Relaxed structures from a DFT study of In on W's site at the ⟨100⟩ edge dislocation in W (Im-3m)

They can include metastable forms and reference structures, such as a clean host or a free molecule. Learned potentials proposed many of the starting structures, and made any amorphous part.

The defect in the dipole's cell (InW587), relaxed in PBEsol with the first 386 atoms held:
588
Lattice="33.445 0 0 0.0809 31.2054 2.2307 0 0 8.9226" pbc="T T T"
W 2.45 0.112 2.232
W 5.795 0.27 2.232
W 12.425 0.322 2.232
W 9.115 0.389 2.233
W 0.664 2.185 2.232
W 3.999 2.333 2.232
W 14.274 2.309 2.232
W 7.396 2.539 2.232
W 10.779 2.627 2.232
W 29.096 4.163 2.231
W 16.137 4.323 2.232
W 32.348 4.284 2.231
W 2.171 4.414 2.232
W 12.809 4.541 2.233
W 5.481 4.56 2.232
W 8.957 4.834 2.232
W 21.084 6.326 2.231
W 24.266 6.288 2.231
W 27.449 6.329 2.231
W 17.896 6.437 2.232
W 30.641 6.422 2.231
W 0.392 6.541 2.232
W 14.69 6.59 2.232
W 3.595 6.667 2.232
W 11.393 6.681 2.233
W 6.807 6.814 2.232
W 22.718 8.534 2.231
W 25.854 8.534 2.232
W 19.59 8.608 2.232
W 28.993 8.598 2.231
W 16.487 8.743 2.232
W 32.126 8.707 2.232
W 1.792 8.837 2.232
W 13.454 8.913 2.232
W 4.85 8.987 2.232
W 7.802 9.185 2.233
W 10.563 9.183 2.232
W 21.205 10.814 2.231
W 24.3 10.77 2.231
W 27.401 10.803 2.231
W 18.135 10.932 2.232
W 30.495 10.9 2.231
W 0.12 11.032 2.232
W 15.109 11.109 2.232
W 3.159 11.185 2.232
W 12.132 11.34 2.232
W 6.156 11.366 2.233
W 9.147 11.52 2.232
W 22.769 13.034 2.231
W 25.846 13.027 2.231
W 19.71 13.134 2.232
W 28.918 13.105 2.231
W 31.969 13.237 2.232
W 16.683 13.304 2.232
W 1.557 13.392 2.232
W 13.679 13.516 2.232
W 4.576 13.559 2.232
W 7.603 13.698 2.233
W 10.657 13.694 2.232
W 21.245 15.331 2.231
W 24.306 15.262 2.231
W 27.367 15.314 2.231
W 30.408 15.446 2.232
W 18.22 15.505 2.232
W 33.437 15.603 2.232
W 15.21 15.702 2.232
W 3.022 15.76 2.233
W 6.063 15.893 2.233
W 9.124 15.944 2.233
W 12.184 15.875 2.233
W 31.872 17.814 2.232
W 1.46 17.969 2.232
W 4.512 18.101 2.233
W 13.72 18.072 2.232
W 7.584 18.179 2.233
W 10.661 18.172 2.233
W 33.31 20.174 2.232
W 2.935 20.306 2.233
W 6.028 20.403 2.233
W 9.13 20.437 2.233
W 12.224 20.392 2.233
W 1.303 22.499 2.233
W 4.436 22.608 2.233
W 7.576 22.673 2.232
W 10.712 22.672 2.233
W 2.789 24.784 2.233
W 5.981 24.877 2.233
W 9.164 24.918 2.233
W 1.082 26.922 2.233
W 4.334 27.044 2.233
W 7.571 27.131 2.233
W 10.794 27.138 2.233
W 2.628 29.161 2.232
W 5.926 29.295 2.233
W 9.198 29.371 2.233
W 0.782 0.036 4.463
W 4.119 0.189 4.463
W 7.46 0.346 4.463
W 10.766 0.388 4.463
W 32.454 2.115 4.462
W 2.324 2.257 4.463
W 5.684 2.424 4.463
W 12.457 2.529 4.462
W 9.075 2.605 4.463
W 30.719 4.221 4.462
W 0.532 4.348 4.462
W 14.488 4.428 4.463
W 3.808 4.481 4.462
W 7.179 4.674 4.463
W 10.594 4.912 4.462
W 22.674 6.297 4.462
W 25.855 6.3 4.462
W 19.489 6.374 4.462
W 29.042 6.37 4.462
W 16.29 6.512 4.463
W 32.237 6.48 4.462
W 1.988 6.603 4.462
W 5.187 6.731 4.463
W 13.061 6.655 4.463
W 8.479 6.904 4.462
W 24.284 8.525 4.462
W 21.151 8.563 4.462
W 27.423 8.559 4.462
W 30.56 8.65 4.462
W 18.032 8.67 4.462
W 0.24 8.77 4.463
W 14.951 8.826 4.463
W 3.329 8.908 4.463
W 11.968 9.009 4.462
W 6.335 9.067 4.464
W 9.197 9.36 4.463
W 22.75 10.782 4.462
W 25.85 10.777 4.462
W 28.95 10.845 4.462
W 19.666 10.865 4.462
W 16.614 11.014 4.463
W 32.033 10.962 4.462
W 1.644 11.107 4.463
W 13.614 11.212 4.463
W 4.661 11.273 4.463
W 7.637 11.475 4.463
W 10.658 11.481 4.463
W 24.307 13.019 4.462
W 21.236 13.073 4.462
W 27.384 13.057 4.462
W 18.192 13.211 4.462
W 30.446 13.166 4.462
W 0.043 13.313 4.463
W 15.179 13.408 4.463
W 3.068 13.475 4.463
W 6.085 13.639 4.463
W 12.176 13.619 4.463
W 9.13 13.722 4.463
W 22.773 15.28 4.462
W 25.84 15.273 4.462
W 19.729 15.409 4.462
W 28.889 15.375 4.462
W 31.923 15.524 4.463
W 16.715 15.603 4.463
W 1.507 15.683 4.463
W 4.54 15.831 4.463
W 13.7 15.797 4.463
W 7.59 15.933 4.464
W 10.656 15.926 4.463
W 30.362 17.732 4.463
W 33.387 17.894 4.463
W 2.984 18.04 4.463
W 15.238 17.995 4.463
W 12.194 18.133 4.463
W 6.046 18.15 4.464
W 9.123 18.187 4.464
W 31.786 20.1 4.463
W 1.396 20.244 4.463
W 4.48 20.361 4.463
W 7.579 20.429 4.463
W 10.68 20.424 4.464
W 33.19 22.437 4.463
W 2.869 22.557 4.463
W 6.007 22.647 4.463
W 12.279 22.643 4.463
W 9.146 22.681 4.463
W 1.193 24.726 4.463
W 4.387 24.836 4.464
W 7.574 24.906 4.463
W 10.756 24.91 4.463
W 2.711 26.986 4.463
W 5.955 27.093 4.463
W 9.185 27.148 4.463
W 0.975 29.091 4.463
W 4.28 29.231 4.463
W 7.566 29.345 4.463
W 10.829 29.363 4.463
W 32.647 31.17 4.463
W 2.45 0.112 6.693
W 5.795 0.27 6.694
W 12.425 0.322 6.694
W 9.115 0.389 6.694
W 0.664 2.185 6.693
W 3.999 2.333 6.693
W 14.274 2.309 6.694
W 7.396 2.539 6.694
W 10.779 2.627 6.694
W 29.096 4.163 6.693
W 16.137 4.323 6.693
W 32.348 4.284 6.693
W 2.171 4.414 6.693
W 12.809 4.541 6.694
W 5.481 4.56 6.694
W 8.957 4.834 6.694
W 21.084 6.326 6.693
W 24.266 6.288 6.693
W 27.449 6.329 6.693
W 17.896 6.437 6.693
W 30.641 6.422 6.693
W 0.392 6.541 6.693
W 14.69 6.59 6.693
W 3.595 6.667 6.693
W 11.393 6.681 6.694
W 6.807 6.814 6.693
W 22.718 8.534 6.693
W 25.854 8.534 6.693
W 19.59 8.608 6.693
W 28.993 8.598 6.693
W 16.487 8.743 6.693
W 32.126 8.707 6.693
W 1.792 8.837 6.693
W 13.454 8.913 6.693
W 4.85 8.987 6.694
W 7.802 9.185 6.694
W 10.563 9.183 6.694
W 21.205 10.814 6.693
W 24.3 10.77 6.692
W 27.401 10.803 6.693
W 18.135 10.932 6.693
W 30.495 10.9 6.693
W 0.12 11.032 6.693
W 15.109 11.109 6.693
W 3.159 11.185 6.693
W 12.132 11.34 6.693
W 6.156 11.366 6.694
W 9.147 11.52 6.694
W 22.769 13.034 6.693
W 25.846 13.027 6.693
W 19.71 13.134 6.693
W 28.918 13.105 6.693
W 31.969 13.237 6.693
W 16.683 13.304 6.693
W 1.557 13.392 6.693
W 13.679 13.516 6.694
W 4.576 13.559 6.694
W 7.603 13.698 6.694
W 10.657 13.694 6.694
W 21.245 15.331 6.693
W 24.306 15.262 6.693
W 27.367 15.314 6.692
W 30.408 15.446 6.693
W 18.22 15.505 6.693
W 33.437 15.603 6.694
W 15.21 15.702 6.693
W 3.022 15.76 6.694
W 6.063 15.893 6.694
W 9.124 15.944 6.694
W 12.184 15.875 6.694
W 31.872 17.814 6.693
W 1.46 17.969 6.694
W 4.512 18.101 6.694
W 13.72 18.072 6.694
W 7.584 18.179 6.694
W 10.661 18.172 6.694
W 33.31 20.174 6.694
W 2.935 20.306 6.694
W 6.028 20.403 6.694
W 9.13 20.437 6.694
W 12.224 20.392 6.694
W 1.303 22.499 6.694
W 4.436 22.608 6.694
W 7.576 22.673 6.694
W 10.712 22.672 6.694
W 2.789 24.784 6.694
W 5.981 24.877 6.694
W 9.164 24.918 6.694
W 1.082 26.922 6.694
W 4.334 27.044 6.694
W 7.571 27.131 6.694
W 10.794 27.138 6.694
W 2.628 29.161 6.694
W 5.926 29.295 6.694
W 9.198 29.371 6.694
W 0.782 0.036 8.924
W 4.119 0.189 8.924
W 7.46 0.346 8.925
W 10.766 0.388 8.925
W 32.454 2.115 8.924
W 2.324 2.257 8.924
W 5.684 2.424 8.925
W 12.457 2.529 8.924
W 9.075 2.605 8.925
W 30.719 4.221 8.924
W 0.532 4.348 8.924
W 14.488 4.428 8.925
W 3.808 4.481 8.924
W 7.179 4.674 8.924
W 10.594 4.912 8.924
W 22.674 6.297 8.924
W 25.855 6.3 8.924
W 19.489 6.374 8.924
W 29.042 6.37 8.923
W 16.29 6.512 8.924
W 32.237 6.48 8.924
W 1.988 6.603 8.924
W 5.187 6.731 8.925
W 13.061 6.655 8.925
W 8.479 6.904 8.924
W 24.284 8.525 8.924
W 21.151 8.563 8.924
W 27.423 8.559 8.924
W 30.56 8.65 8.924
W 18.032 8.67 8.924
W 0.24 8.77 8.924
W 14.951 8.826 8.924
W 3.329 8.908 8.924
W 11.968 9.009 8.924
W 6.335 9.067 8.925
W 9.196 9.36 8.925
W 22.75 10.782 8.924
W 25.85 10.777 8.924
W 28.95 10.845 8.924
W 19.666 10.865 8.924
W 16.614 11.014 8.925
W 32.033 10.962 8.924
W 1.644 11.107 8.925
W 13.614 11.212 8.924
W 4.661 11.273 8.925
W 7.637 11.475 8.925
W 10.658 11.481 8.925
W 24.307 13.019 8.924
W 21.236 13.073 8.924
W 27.384 13.057 8.924
W 18.192 13.211 8.924
W 30.446 13.166 8.924
W 0.043 13.313 8.925
W 15.179 13.408 8.924
W 3.068 13.475 8.924
W 6.085 13.639 8.925
W 12.176 13.619 8.925
W 9.13 13.722 8.925
W 22.773 15.28 8.924
W 25.84 15.273 8.924
W 19.729 15.409 8.924
W 28.889 15.375 8.924
W 31.923 15.524 8.924
W 16.715 15.603 8.924
W 1.507 15.683 8.924
W 4.54 15.831 8.924
W 13.7 15.797 8.924
W 7.59 15.933 8.924
W 10.656 15.926 8.924
W 30.362 17.732 8.923
W 33.387 17.894 8.923
W 2.984 18.04 8.924
W 15.238 17.995 8.924
W 12.194 18.133 8.924
W 6.046 18.15 8.924
W 9.123 18.187 8.924
W 31.786 20.1 8.923
W 1.396 20.244 8.924
W 4.48 20.361 8.924
W 7.579 20.429 8.924
W 10.68 20.424 8.924
W 33.19 22.437 8.924
W 2.869 22.557 8.924
W 6.007 22.647 8.924
W 12.279 22.643 8.924
W 9.146 22.681 8.924
W 1.193 24.726 8.924
W 4.387 24.836 8.924
W 7.574 24.906 8.924
W 10.756 24.91 8.924
W 2.711 26.986 8.924
W 5.955 27.093 8.924
W 9.185 27.148 8.924
W 0.975 29.091 8.924
W 4.28 29.231 8.924
W 7.566 29.345 8.924
W 10.829 29.363 8.924
W 32.647 31.17 8.924
W 15.816 0.068 2.232
W 24.23 1.827 2.231
W 20.97 1.883 2.232
W 27.502 1.911 2.231
W 30.803 2.047 2.232
W 17.66 2.068 2.231
W 22.636 4.065 2.231
W 25.857 4.074 2.232
W 19.404 4.159 2.231
W 22.773 17.516 2.231
W 25.825 17.511 2.231
W 28.853 17.647 2.232
W 19.751 17.692 2.231
W 16.747 17.901 2.232
W 24.281 19.696 2.231
W 27.273 19.841 2.231
W 21.295 19.87 2.23
W 30.272 20.019 2.232
W 18.317 20.096 2.231
W 15.291 20.272 2.232
W 22.859 22.027 2.233
W 25.629 22.023 2.235
W 28.588 22.213 2.233
W 19.963 22.293 2.234
W 31.642 22.367 2.232
W 16.931 22.459 2.232
W 13.834 22.596 2.232
W 26.664 24.381 2.231
W 29.854 24.534 2.232
W 18.701 24.615 2.232
W 33.044 24.665 2.232
W 15.517 24.767 2.233
W 12.339 24.88 2.232
W 27.987 26.642 2.233
W 31.27 26.792 2.233
W 17.265 26.886 2.231
W 14.017 27.047 2.233
W 22.661 28.544 2.204
W 26.071 28.671 2.236
W 19.122 28.903 2.239
W 29.448 28.878 2.233
W 32.77 29.023 2.232
W 15.758 29.143 2.232
W 12.458 29.32 2.232
W 24.314 30.803 2.232
W 21.003 30.878 2.24
W 27.641 30.939 2.234
W 17.599 31.147 2.232
W 30.984 31.099 2.232
W 21.983 24.491 2.303
W 24.582 26.359 2.25
W 20.573 26.672 2.26
W 14.097 0.209 4.463
W 22.601 1.834 4.46
W 25.863 1.859 4.464
W 19.319 1.967 4.462
W 29.151 1.978 4.461
W 15.97 2.185 4.462
W 21.023 4.099 4.463
W 24.244 4.055 4.462
W 27.473 4.113 4.461
W 17.771 4.238 4.461
W 24.298 17.488 4.462
W 21.254 17.589 4.462
W 27.342 17.569 4.462
W 18.251 17.799 4.462
W 22.77 19.732 4.462
W 25.789 19.738 4.462
W 28.769 19.932 4.462
W 19.812 19.992 4.462
W 16.812 20.19 4.462
W 13.761 20.34 4.463
W 24.228 21.867 4.462
W 27.1 22.136 4.462
W 21.449 22.201 4.463
W 30.107 22.294 4.463
W 18.466 22.376 4.462
W 15.39 22.534 4.463
W 24.99 24.3 4.463
W 20.345 24.55 4.462
W 28.264 24.469 4.462
W 31.45 24.601 4.463
W 17.12 24.693 4.463
W 13.932 24.832 4.463
W 22.901 26.272 4.464
W 26.295 26.532 4.462
W 29.638 26.725 4.463
W 18.905 26.783 4.462
W 32.903 26.858 4.463
W 15.643 26.97 4.463
W 12.403 27.105 4.463
W 24.362 28.595 4.462
W 20.994 28.662 4.462
W 27.763 28.784 4.462
W 17.439 29.029 4.462
W 31.113 28.952 4.463
W 14.105 29.24 4.463
W 22.667 30.793 4.462
W 25.973 30.86 4.462
W 19.33 30.997 4.462
W 29.316 31.021 4.463
W 21.981 24.49 6.62
W 15.814 0.071 6.694
W 24.231 1.826 6.693
W 20.971 1.879 6.693
W 27.506 1.915 6.693
W 30.804 2.047 6.693
W 17.656 2.072 6.693
W 22.636 4.064 6.693
W 25.857 4.076 6.693
W 19.404 4.161 6.693
W 22.773 17.516 6.693
W 25.825 17.511 6.693
W 28.852 17.647 6.693
W 19.751 17.692 6.693
W 16.747 17.901 6.693
W 24.281 19.696 6.694
W 27.273 19.841 6.693
W 21.295 19.87 6.695
W 30.272 20.019 6.693
W 18.317 20.096 6.694
W 15.291 20.272 6.693
W 22.859 22.027 6.692
W 25.629 22.023 6.689
W 28.588 22.214 6.692
W 19.963 22.293 6.691
W 31.643 22.367 6.693
W 16.931 22.46 6.693
W 13.834 22.596 6.693
W 26.664 24.381 6.694
W 29.854 24.534 6.693
W 18.702 24.615 6.693
W 33.044 24.665 6.693
W 15.517 24.767 6.692
W 12.339 24.88 6.694
W 24.585 26.359 6.675
W 27.987 26.642 6.692
W 20.574 26.673 6.664
W 31.27 26.792 6.692
W 17.265 26.885 6.694
W 14.017 27.047 6.693
W 22.661 28.545 6.72
W 26.072 28.671 6.688
W 19.122 28.903 6.685
W 29.448 28.878 6.692
W 32.77 29.023 6.693
W 15.758 29.143 6.694
W 12.457 29.32 6.693
W 24.314 30.804 6.692
W 21.003 30.878 6.684
W 27.642 30.939 6.691
W 17.599 31.147 6.692
W 30.984 31.099 6.693
W 14.097 0.209 8.924
W 22.601 1.834 8.925
W 25.863 1.858 8.922
W 19.318 1.966 8.923
W 29.151 1.978 8.925
W 15.97 2.185 8.925
W 21.023 4.099 8.922
W 24.244 4.055 8.923
W 27.472 4.112 8.924
W 17.771 4.239 8.924
W 24.299 17.489 8.923
W 21.254 17.589 8.923
W 27.342 17.569 8.923
W 18.25 17.799 8.924
W 22.775 19.735 8.924
W 25.789 19.739 8.924
W 28.77 19.93 8.924
W 19.814 19.996 8.924
W 16.812 20.189 8.923
W 13.761 20.34 8.924
W 24.232 21.877 8.923
W 27.102 22.135 8.923
W 21.455 22.204 8.924
W 30.108 22.292 8.924
W 18.467 22.378 8.924
W 15.39 22.533 8.924
W 25.042 24.315 8.924
W 20.301 24.534 8.923
W 28.277 24.462 8.923
W 31.453 24.601 8.924
W 17.115 24.691 8.924
W 13.931 24.832 8.924
In 22.67 26.261 8.922
W 26.337 26.542 8.924
W 29.639 26.724 8.924
W 18.905 26.787 8.923
W 32.904 26.858 8.924
W 15.647 26.969 8.924
W 12.403 27.105 8.924
W 24.428 28.614 8.923
W 20.879 28.723 8.925
W 27.783 28.792 8.924
W 17.437 29.031 8.923
W 31.114 28.952 8.924
W 14.104 29.24 8.924
W 22.661 30.805 8.923
W 25.984 30.863 8.923
W 19.312 31.01 8.923
W 29.319 31.027 8.924
